Q: What does r2SCAN meta-GGA give for SmCoSi2 [Cmcm]?
A: The elastic stiffness constant C11 is 200 GPa, the elastic stiffness constant C12 is 88.6 GPa, the elastic stiffness constant C13 is 67.2 GPa, the elastic stiffness constant C22 is 233 GPa, the elastic stiffness constant C23 is 101 GPa and the elastic stiffness constant C33 is 230 GPa.